We ran PBEsol on HSE06 geometries on Cl on the O site next to Cl on the O site (ClO–ClO) in corundum (aluminium oxide) (charge +1, spin 1/2, about C1 symmetry, nucleus: O with 4 Al at 1.87 to 1.97 Å, 2.61 Å from the atom with the most spin) (remark: this charge is never the stable one) and found that its ¹⁷O isotropic hyperfine coupling constant is -120 MHz, its ¹⁷O dipolar hyperfine coupling T (A∥ = a_iso + 2T) is -10.7 MHz, its ¹⁷O NQCC is 1.85 MHz and its site spin magnetisation (Voronoi-cell integration) is 0.091 electrons.
When Al on the Hf site next to W on the Hf site (AlHf–WHf) in baddeleyite-type hafnium dioxide (charge 0, spin 1/2, about C1 symmetry, nucleus: O with 1 W at 1.99 Å and 2 Hf at 2.09 to 2.15 Å, 1.99 Å from the atom with the most spin) is calculated with PBEsol on HSE06 geometries, the ¹⁷O isotropic hyperfine coupling constant is -0.15 MHz, the ¹⁷O dipolar hyperfine coupling T (A∥ = a_iso + 2T) is -4.27 MHz, the ¹⁷O NQCC is -2.59 MHz and the site spin magnetisation (Voronoi-cell integration) is 0.035 electrons.
We ran PBEsol on HSE06 geometries on Ti on the Y site (TiY) in cubic yttrium(III) oxide [Ia-3] (charge +2, spin 1/2, on the Y site with 6 O at a mean 2.28 Å, about C1 symmetry, nucleus: O with 4 Y at 2.21 to 2.38 Å, 2.75 Å from the atom with the most spin) and found that its ¹⁷O isotropic hyperfine coupling constant is -10.6 MHz, its ¹⁷O dipolar hyperfine coupling T (A∥ = a_iso + 2T) is -20.6 MHz and its site spin magnetisation (Voronoi-cell integration) is 0.134 electrons.
We ran DD-PBE0 on HSE06 geometries on N on O's site next to Sc on Zr's site in monoclinic ZrO2 [P21/c] (charge -1, spin 1/2, on the O site with 4 Zr at a mean 2.21 Å, about C1 symmetry, nucleus: O with 3 Zr at 2.15 to 2.28 Å and 1 Sc at 2.20 Å, 2.69 Å from the atom with the most spin) (remark: this charge is never the stable one) and found that its ¹⁷O isotropic hyperfine coupling constant is -13.7 MHz, its ¹⁷O dipolar hyperfine coupling T (A∥ = a_iso + 2T) is -6.45 MHz, its ¹⁷O NQCC is -1.02 MHz and its site spin magnetisation (Voronoi-cell integration) is 0.037 electrons.
We ran DD-PBE0 on HSE06 geometries on Y on the Hf site (YHf) in ordered Hf0.5Zr0.5O2 [Pc] (polar orthorhombic phase, Hf and Zr in alternate (001) planes, charge +1, spin 1, about C1 symmetry, nucleus: O with 2 Hf at 2.14 to 2.20 Å, 1 Zr at 2.32 Å and 1 O at 2.36 Å, with the most spin) (remark: a lower, rearranged state exists; the defect's images may have set the spin's place) and found that its ¹⁷O isotropic hyperfine coupling constant is -24.5 MHz, its ¹⁷O dipolar hyperfine coupling T (A∥ = a_iso + 2T) is -47.8 MHz, its ¹⁷O NQCC is -9.57 MHz and its site spin magnetisation (Voronoi-cell integration) is 0.620 electrons.
When Pt on the Ti site (PtTi) in rutile (titania) (charge +2, spin 1, about C1 symmetry, nucleus: O with 3 Ti at 1.96 to 1.97 Å, 2.76 Å from the atom with the most spin, mean of 3 alike) is calculated with PBEsol on HSE06 geometries, the ¹⁷O isotropic hyperfine coupling constant is -2.24 MHz, the ¹⁷O dipolar hyperfine coupling T (A∥ = a_iso + 2T) is -1.38 MHz, the ¹⁷O NQCC is 1.09 MHz and the site spin magnetisation (Voronoi-cell integration) is 0.030 electrons.
We ran r2SCAN on HSE06 geometries on La on the Hf site next to Si on the Hf site (LaHf–SiHf) in hafnium orthosilicate [I41/amd] (charge -2, spin 1/2, about C1 symmetry, nucleus: O with 2 Si at 1.64 to 1.77 Å and 1 La at 2.41 Å, 1.77 Å from the atom with the most spin) (remark: in a test radical the isotropic part was over 25% off the all-electron value) and found that its ¹⁷O isotropic hyperfine coupling constant is -47.1 MHz and its ¹⁷O dipolar hyperfine coupling T (A∥ = a_iso + 2T) is -8.69 MHz.
When C on O's site next to a vacancy of O in beta-Ga2O3 [C2/m] (charge -1, spin 1/2, on the O site with 3 Ga at a mean 1.91 Å and the O site with 4 Ga at a mean 2.01 Å, about Cs symmetry, nucleus: O with 3 Ga at 1.83 to 1.95 Å, 4.31 Å from the atom with the most spin) is calculated with r2SCAN on HSE06 geometries (remark: this charge is never the stable one; in a test radical the isotropic part was over 25% off the all-electron value), the ¹⁷O isotropic hyperfine coupling constant is -7.29 MHz and the ¹⁷O dipolar hyperfine coupling T (A∥ = a_iso + 2T) is -0.84 MHz.
When P on Si's site next to Sn on Si's site in alpha-quartz SiO2 [P3221] (charge 0, spin 1/2, about C1 symmetry, nucleus: O with 1 Si at 1.59 Å and 1 Sn at 1.96 Å, 1.96 Å from the atom with the most spin) is calculated with PBEsol on HSE06 geometries, the ¹⁷O isotropic hyperfine coupling constant is -59.7 MHz, the ¹⁷O dipolar hyperfine coupling T (A∥ = a_iso + 2T) is -9.14 MHz, the ¹⁷O NQCC is -4.78 MHz and the site spin magnetisation (Voronoi-cell integration) is 0.060 electrons.
When Mn on Ge's site in rutile GeO2 [P42/mnm] (charge 0, spin 3/2, about D2h symmetry, nucleus: O with 2 Ge at 1.87 to 1.91 Å and 1 Mn at 1.88 Å, 1.88 Å from the atom with the most spin, mean of 4 alike) is calculated with HSE06, the ¹⁷O isotropic hyperfine coupling constant is 0.81 MHz, the ¹⁷O dipolar hyperfine coupling T (A∥ = a_iso + 2T) is -3.13 MHz, the ¹⁷O NQCC is 7.73 MHz, the asymmetry of the EFG tensor is 0.13, the site spin magnetisation (Voronoi-cell integration) is 0.011 electrons and the s-orbital spin population in the atom's PAW sphere is -0.001 electrons.
We ran HSE06 on Sc on the Mg site next to a vacant Mg site (ScMg–VMg) in magnesia (charge +1, spin 1, about C2v symmetry, nucleus: O with 6 Mg at 2.07 to 2.13 Å, 2.95 Å from the atom with the most spin, mean of 2 alike) (remark: HSE06, which gave the structure, may spread the hole too far) and found that its ¹⁷O isotropic hyperfine coupling constant is -0.97 MHz, its ¹⁷O dipolar hyperfine coupling T (A∥ = a_iso + 2T) is -2.48 MHz, its ¹⁷O NQCC is -0.71 MHz, its asymmetry of the EFG tensor is 0.57, its site spin magnetisation (Voronoi-cell integration) is 0.027 electrons and its l = 1 component of the spin population in the atom's PAW sphere is 0.025 electrons.